Crystal  Space group  Theory  Calculated E_gap [eV]
CuGe3Se4  R-3m  HSE06  0.0
Ag16AuB15O32  P1  r2SCANh  1.8
Pa2Pt2Y2Ce7O24  Cm  HSE06  2.2
Bi5La3O8I8  Cmm2  HSE06  3.2
Sr2AgAlAs2Se  P2/m  HSE06  1.1
GaTlO2  R-3m  HSE06  0.3
BaB6O10  P2_13  HSE06  7.1
CaHg3Cd3O7HCl  C2/m  r2SCAN+rVV10  1.2
InBrCl2  Cccm  HSE06  4.2
TaTi2InZn2O10  Pbcm  r2SCANh  3.6
Ca2Na2SiTe  R-3m  HSE06  1.4
Li6MgTe4  P-4m2  r²SCAN  2.9